Calculated properties

According to r2SCAN, BC₂Y₂ [I4/mmm] has a net magnetic moment μ of 0.00 μB per atom. At the r²SCAN+rVV10 level, Hg₂Se₂TeZn [Cmc2₁] shows a rigidity modulus of 17 GPa and a Young modulus of 45 GPa. At the r2SCAN level, Co2(AsO4)Cl [P4/nmm] shows a formation energy from the elements of -1.22 eV/atom. According to r²SCAN+U, NiO₆TeTi [P3̄1c] has a highest magnetic moment on any atom of 1.76 Bohr magnetons, a spontaneous magnetization of 0.00 T and an energy gain of the FM state over the most stable alternative spin configuration of -4 meV per magnetic atom. According to r2SCAN, Al₄As₄SeZn [R3m] has a mass density of 4.01 g cm⁻³, a ΔE vs. competing phases of 4 meV atom⁻¹ and a cohesive energy of 3.65 eV/atom. At the r2SCAN level, NdCr4Al8 [I4/mmm] (remark: 4f moments left out) shows a highest magnetic moment on any atom of 2.97 Bohr magnetons, a spontaneous magnetization of 0.00 T, an unsigned degree of spin polarisation at E_F of 0.00 % and an energy gain of the FM state over the most stable alternative spin configuration of -407 meV per magnetic atom. At the r²SCAN+U level, the (100) surface plane of CrF₄Na [P2₁/c] shows an ionisation energy of 6.73 eV. At the r2SCAN level, CoGe₂La [Cmcm] shows a formation energy from the elements of -0.66 eV/atom.